According to B2GP-PLYP-D3(BJ)//ωB97X-D3(BJ), the gas-phase dissociative electron attachment e⁻ + FeCp(SiH3)(CO)2 → FeCp(SiH3)(CO)⁻ + CO (remark: not checked against measurements; the double hybrid and the other functionals disagree; spin-contaminated) has a minimum energy thermochemically required for the reaction at 0 K of 1.89 eV.

According to LAK on r²SCAN geometries, a Zn atom (bonded to 5 O; 3.11 Å from the defect) at interstitial H (charge -1; as H on metal; nearest metals In at 1.9 Å, In at 2.0 Å, Ga at 2.7 Å, Ga at 2.8 Å and Zn at 3.0 Å) in amorphous InGaZnO4 quenched at 3 K/ps (remark: such values missed their lab check; a learned potential made the glass; usually not the lowest form at this charge; the sign means little, as η is near 1) has a ⁶⁷Zn NQCC (C_Q) of 19.5 MHz.

According to ωB97X-D3(BJ), the product complex of the gas-phase ligand exchange Ni(CH2CHCH2)Cp + AlH3 → NiH(CH2CHCH2) + AlH2Cp (singlet) has a scissile Ni–C bond distance of 3.57 Å, a Ni–C Mayer BO (bond cleaved in the reaction) of 0.00, a scissile Al–H bond distance of 1.80 Å, an Al–H Mayer BO (bond cleaved in the reaction) of 0.43, a d(Ni–H) for the bond formed by the reaction of 1.54 Å and a Mayer bond order for the nickel–hydrogen bond established in the course of the reaction of 0.48.

At the r²SCAN with spin–orbit coupling level, Mo2CoB2 [Immm] (remark: not checked against measurements) shows a Sharvin conductance per unit area through the (111) plane of 0.718 ×10¹⁵ S/m² and an average Sharvin conductance per unit area over all plane orientations of 0.702 ×10¹⁵ S/m².